DFT results

crystal, symmetry, system, functional, remark, result
Ba2ZnIn3, Cm, lattice fixed to that of Ba2MgIn3, PBEsol+D3(BJ), -, mean density of states in a window of roughly ±0.2 eV centred on E_F 0.533 states/eV per atom
Ca2TlInBr5Cl, P1, -, MGGAC, doubtful, hole effective mass (harmonic mean over directions) 2.650 m_0
Pd4Ge, Cmmm, -, PBEsol, -, min. optical phonon freq. at Γ (imag. as negative) 106.0 cm⁻¹
HfCuAl2, C2/m, -, r2SCAN, -, mean density of states in a window of roughly ±0.4 eV centred on E_F 0.352 states/eV per atom